Calculations on C on Si's site next to interstitial H in diamond cubic Si in Fd-3m (charge 0, C3v symmetry, atom: the defect's C, with 1 H and 3 Si as neighbours) with DFT (r2SCAN) yield a single-atom (Einstein) wavenumber (stiffest axis, with all other atoms held) of 835 cm-1, a single-atom (Einstein) wavenumber (middle axis, with all other atoms held) of 618 cm-1 and a single-atom (Einstein) wavenumber (softest axis, with all other atoms held) of 611 cm-1. Calculations on the aqueous cleavage of the Si-H bond of Si-H at a corner of a ten-atom cage cut from silicon and capped with H, as on a (111) face (a cluster model of silicon) by F⁻ (3 additional explicit water molecules, 1 M etchant, associative mechanism) with ωB97M-V/SMD//B3LYP-D4 (remark: this method missed its lab check) yield an electronic energy of the product complex relative to the separated reactants of -47.3 kJ/mol. Calculations on the gas-phase dissociative electron attachment e⁻ + ZrCl3(OAc) → ZrCl2(OAc)⁻ + Cl with B2GP-PLYP-D3(BJ)//ωB97X-D3(BJ) (remark: not checked against measurements; a ground state's spin is unsure) yield a thermochemical threshold energy at 0 K of 3.86 eV. Calculations on the gallium monovacancy (V_Ga) in corundum-type gallium(III) oxide (charge state -3, free-carrier scattering neglected, defect concentration 1 × 10²⁰ cm⁻³, directionally averaged) with r2SCAN + T-matrix and Boltzmann transport (remark: this method missed its lab check on dopants that give free carriers; the defect's scattering is probably a little low; the change in the bonds probably reaches beyond the atoms calculated; a lower structure may have been missed; this charge state may not be the stable one) yield a lattice thermal conductivity at 300 K (free paths limited by boundaries to 20 nm) of 5.06 W/(m K), a lattice thermal conductivity at 300 K (free paths limited by boundaries to 100 nm) of 7.46 W/(m K) and a lattice thermal conductivity at 300 K (free paths limited by boundaries to 1000 nm) of 10.9 W/(m K). With r2SCAN on HSE06 geometries, we obtain for F on O's site next to N on O's site in monoclinic HfO2 in P21/c (charge -1, spin 1/2, on the O site with 4 Hf at a mean 2.20 Å and the O site with 3 Hf at a mean 2.08 Å, about C1 symmetry, nucleus: Hf with 7 O at 2.05 to 2.26 Å, 5.65 Å from the atom with the most spin) (remark: hardly checked against measurements for such a metal; the orbital term is left out, and may be large; the isotropic part lacks core polarization) an isotropic ¹⁷⁷Hf hyperfine coupling a of 16.3 MHz and an axial ¹⁷⁷Hf hyperfine coupling b (A∥ = a + 2b) of -0.45 MHz. With RPBE//r2SCAN+rVV10, we obtain for the reaction O-H* + SiH2I2 → O-SiH2I* + HI (first ligand exchange) on OH-terminated α-Al2O3(0001) with a bridging-OH coverage of 15.3 per nm² (periodic surface cell, 1.37 nm²) (remark: not checked against measurements) an adsorption energy before reaction (negative if bound) of 0.46 eV, a reaction energy (from the separated reactants to the separated products) of 0.43 eV and a reaction energy (from the separated reactants to the separated products, at the best site found) of 0.24 eV. Calculations on Ag substituting for Ni at the (110) twin boundary in MnP-type NiSi (one solute atom per 0.68 nm²) with DFT (r2SCAN) (remark: not checked against measurements) yield a segregation energy from a substitutional site in bulk NiSi (negative if bound) (most stable site) of -0.40 eV. Calculations on gaseous Ti(NH3)⁺ (quartet, cation of: amminetitanium) with ωB97X-D3(BJ) yield a Hirshfeld charge on the Ti atom of 0.65 e, a Hirshfeld charge on the ammine ligand of 0.35 e, a Hirshfeld spin population on the Ti atom of 2.94 and a Hirshfeld spin population on the ammine ligand of 0.06.